Calculated properties

| Crystal | Space group | Method | Result |
|---|---|---|---|
| Ti3V | No. 63 | r²SCAN | DOS(EF) 0.95 per eV per atom |
| SrRhIr2Ga4 | No. 166 | r²SCAN | ε2 at 0.5 eV excluding the intraband (Drude) term 50; ε2 at 0.75 eV excluding the intraband (Drude) term 36; ε2 at 1 eV excluding the intraband (Drude) term 23; ε2 at 1.25 eV excluding the intraband (Drude) term 17; ε2 at 1.5 eV excluding the intraband (Drude) term 19; ε2 at 2 eV excluding the intraband (Drude) term 21 |